compound, space group, case, theory, remark, computed energy band gap [eV]
Mn3OsO6, P1, -, r2SCAN+U, -, 0.99
Li2ThF6, P321, -, PBE0, -, 10.11
PtSi2B2P4, P1, -, GGA-PBE, -, 1.49
Rb2Li2SnO4, P-1, -, HSE, -, 4.23
K3SbSe4, R3c, -, HSE, -, 2.45
Zr3Te2S2Br4, P2/m, -, r²SCAN, -, 0.15
ordered Sr0.5Ca0.5AgBi, P3m1, -, HSE06+D3, -, 0.28
GdPd2Ga, Pnma, -, r²SCAN, -, 0.00
LiOsB, Fddd, -, r²SCAN, -, 0.00
La6Co13Pb, I4/mcm, -, r²SCAN, -, 0.00
K5NaP2, P3m1, -, GW (G0W0 from r2SCAN), -, 1.11
CsRbBr, P3m1, -, r2SCAN+rVV10, -, 0.00
ScNiAs, Pnma, -, r²SCAN, -, 0.00
LuHf2TaO8, Fmm2, -, DD-r2SCANH with spin-orbit coupling, -, 6.58
lithium tetraselenophosphate, P-43m, -, DD-r2SCANH with spin-orbit coupling, -, 4.56
ScRhP, P-62m, -, GGA-PBE, -, 0.00
Fe3Co3RhAs, R-3m, -, r²SCAN, -, 0.00
Be3B14, R3m, -, r2SCANh, -, 0.00
PbGeTeS, Pmn2_1, -, GGA-PBE, -, 0.18
DyScS3, R32, -, HSE, 4f levels left out, 2.87
SrCrO2, Cmcm, -, r²SCAN, -, 1.48
LiLuS2, I41/amd, -, DD-r2SCANH with spin-orbit coupling, -, 3.34
SrZn2As2, P-3m1, start: HSE06, GW (G0W0 from HSE06), -, 1.56
BiAlO3, Pbcm, -, HSE, -, 4.02